{"compound": "hexagonal BN", "system": "(B_N + N_B) complex, at the measured lattice, charge -1, spin 1/2, about C1 symmetry, nucleus: B with 3 N at 1.41 to 1.43 Å, 2.37 Å from the atom with the most spin", "method": "DD-PBE0 on HSE06 geometries", "remark": "this charge is never the stable one", "isotropic ¹¹B hyperfine coupling a [MHz]": 2.75, "axial ¹¹B hyperfine coupling b (A∥ = a + 2b) [MHz]": 2.07, "quadrupole coupling eQVzz/h of ¹¹B [MHz]": 3.71, "net spin on the atom (in its Voronoi cell) [electrons]": 0.034}